With DFT (r2SCAN), we obtain for the (001) surface of CsAlSe2 [C2/c] (11.1 Å film) an IP of 5.4 eV.